Simulation summary

1. Si(111) with singly terminated top-layer atoms (0.9 per nm² carrying Br instead of H, any others keeping H), recoil ejection of Br from the surface, Br recoil perpendicular to and away from the surface, outermost site, 1 Br–Si surface bond, cell area 1.15 nm², 0 K: r2SCAN+rVV10 on r2SCAN geometries (remark: the same calculation in r2SCAN missed its lab check on differences between elements' cohesive energies) neutral Br removal energy at frozen geometry 3.82 eV